Computed values

With MACE-MPA-0 (machine-learned potential), we obtain for the (010) surface plane of Ge1 Se6 Sn5 [#12] (18.7 Å film) a specific surface energy of 0.21 J/m^2.
Calculations on the (010) surface plane of In1 N6 Sc2 Y3 [#65] (7.1 Å film) with GAM (remark: doubtful: it includes the strain energy of another functional's geometry) yield a specific surface energy of 0.87 J/m^2.